First-principles data

TlTcKH$_{9}$ [P3m1, No. 156] by r²SCAN => Bader charge of H -0.27 e
RhNa$_{2}$H$_{7}$ [Cmcm, No. 63] by r²SCAN => Bader charge of H -0.26 e